free-standing HfO2 slab (parent phase: polar orthorhombic Pca21, orientation: (111), cation layers: 5), polar axis ∥ c, 4 O removed and 4 NH put in instead at each surface of a 45 Å² cell
functional: r²SCAN+rVV10
remark: not checked against measurements
mean cation–N bond length for 4-coordinate N on the negatively polarized surface: 2.12 angstrom
avg. N Bader charge (bound to 4 cations, negative polar face): -1.68 e

Si(111) with one CH3 on each top-layer Si atom, one impact of a neutral 50 eV Ar atom, normal incidence (θ = 0°), target point 0.1 Å from the highest Si atom, passing 0.96 Å from H 2.3 Å above the top and 0.99 Å from H 2.3 Å above the top, slab held at 0 K, depth below the uppermost host atom (negative values above it)
functional: r²SCAN molecular dynamics
remark: one trajectory, not a mean
projectile depth position (t = 0.8 fs): -5.32 angstrom
projectile depth position (t = 5 fs): -4.67 angstrom
projectile depth position (t = 9.2 fs): -4.02 angstrom
projectile depth position (t = 13.7 fs): -3.38 angstrom
projectile depth position (t = 14.7 fs): -3.26 angstrom
projectile depth position (t = 19.7 fs): -2.71 angstrom

Os(CO)4Cl2 in solid form, molecular solid, C2/c, 2 f.u. per primitive cell
functional: r²SCAN-D4//rev-vdW-DF2
remark: the same calculation in rev-vdW-DF2 missed its lab check on differences between like compounds; melting and decomposition are ignored; this method overstates metal-organics' vapor pressures, on average over tenfold
log₁₀[p_vap(0 °C)/Pa]: -1.1
log₁₀[p_vap(25 °C)/Pa]: 0.3
log₁₀[p_vap(50 °C)/Pa]: 1.5
log₁₀[p_vap(100 °C)/Pa]: 3.4
temperature at which the vapour pressure of the solid reaches 1 Torr: 339 K

Pmc21 MgZnO2 doped with 2.6×10^21 cm^-3 F on O sites (6.25% substitution), ordered alloy, periodic array of neutral dopants, site beside 2 Mg and 2 Zn, at the undoped r2SCAN lattice, site symmetry m, no spin-orbit coupling
functional: LAK on r²SCAN geometries
remark: the same calculation in HSE06 missed its lab check; another form is close in energy, and other methods may prefer it
calculated shift in band-gap energy when the undoped host is given as many electrons, balanced by a uniform positive background charge: -0.029 eV
increase in the optical gap ΔEg,opt (undoped host, equal electron density in jellium): 1.556 eV
optical effective mass of the undoped host with the same number of electrons added in a jellium background: 0.595 m_0
Drude plasma frequency of the pristine host with the same electron concentration and a uniform compensating background: 2.48 eV

the reaction Ru(acac)3* → Ru(acac)2* + acac* on Ru(0001) precovered with 3.1 C2H5 per nm², 1.59 nm² cell, acac: acetylacetonate
functional: r²SCAN+rVV10//rev-vdW-DF2
remark: the same calculation in rev-vdW-DF2 missed its lab check on clean surfaces' barriers; a lower path may have been missed; only an estimate, as no saddle converged
Ea from the adsorbed reactant: 1.56 eV

InGaZnO4, recoiling O atom, layered, Ga/Zn-ordered structure, axes b < a < c, bonded to 1 Ga and 3 In, 182-atom cell at 0 K, kicked along [-1 0.76 0.51], 20° from pointing at a bonded neighbour, on a line that passes 0.8 Å from the In atom 2.1 Å ahead, one trajectory after a recoil of 29.7 eV
functional: r²SCAN molecular dynamics
remark: may be off, as a trajectory didn't conserve energy well
elapsed time t at peak PE: 90.0 fs
recoil atom displacement at peak potential energy: 4.29 angstrom
Ga–Ga distance of closest approach in the simulation cell: 2.82 angstrom
minimum Ga–In distance reached in the cell: 2.79 angstrom
minimum Ga–O distance reached in the cell: 1.68 angstrom
minimum Ga–Zn distance reached in the cell: 2.79 angstrom

shorted parallel-plate capacitor made of (0001)-oriented WZ Ga0.67Sc0.33N and (111)-oriented, nitrogen-terminated VN electrodes, 8-cation-plane alloy slab with ordered zigzag chains of the minor cation, VN in the NaCl structure epitaxially strained to the slab, atomically abrupt contacts, no domain walls
functional: r²SCAN+rVV10
remark: not checked against measurements
lower principal value of the electrode's lattice-mismatch strain when fitted to the film (positive if stretched): -1.2 %
algebraically larger principal strain of the electrode made commensurate with the film (compression negative): -1.2 %

4H-carborundum, (H_i–Sc_Si) defect complex, 4H polytype, charge -2, on the Si site with 4 C at 1.88 to 1.89 Å, atom: Sc with 1 H at 1.84 Å and 4 C at 2.12 to 2.16 Å, part of the defect
functional: PBEsol ΔSCF on r²SCAN geometries
remark: such values missed their lab check, which had only other elements
Sc 2p XPS chemical shift vs. Sc on the Si site (q = -1): -0.59 eV